Calculated properties

An O atom (bonded to 4 Zn; 2.70 Å from the defect) at an O vacancy holding one H (charge -1; as H on metal; the missing O was bonded to 1 Ga and 2 Zn; nearest metals Ga at 1.5 Å, Zn at 1.5 Å, Zn at 1.9 Å, Zn at 3.1 Å and Zn at 3.2 Å) in amorphous Ga-Zn oxide (Ga:Zn = 1:5) was studied in LAK on r2SCAN geometries (remark: such values missed their lab check; a learned potential made the glass; it may ionize in a larger cell; metals trap two of the electrons, and in HSE06 such forms are almost never as stable as charge +1), where its ¹⁷O quadrupolar coupling constant C_Q equals 1.96 MHz. Within HSE06 on r2SCAN geometries, an O atom (bonded to 2 Ga and 1 Zn; 3.66 Å from the defect) at an O vacancy with one H 2.3 Å away (charge -1; as H on metal; the missing O was bonded to 1 Ga and 3 Zn; the metals nearest to the vacant site are Ga at 1.5 Å, Zn at 1.7 Å, Zn at 1.7 Å, Zn at 2.6 Å and In at 3.4 Å) in amorphous 1:3:6 indium-gallium-zinc oxide (remark: such values missed their lab check; a learned potential made the glass; metals trap two of the electrons, and in HSE06 such forms are almost never as stable as charge +1) is found to have a ¹⁷O quadrupolar coupling constant C_Q of 4.71 MHz.